First-principles data

crystal & system & method & remark & Br 3d5/2 BE shift (after adding the work function of the surface without adsorbates, reference: Br attached to Si in SiBr4 vapor) [eV] \\
\hline
bare Mo(110) & Br atom (in BrSi; bonded to Si) of reacted SiBr4 (split into BrSi (on Mo) and 3 × Br (on Mo)), coverage 0.89 per nm² & PBEsol ΔSCF on r²SCAN+rVV10 geometries & not checked against measurements; other products may be lower; a charge-transfer final state, so the main line may lie higher & -2.77 \\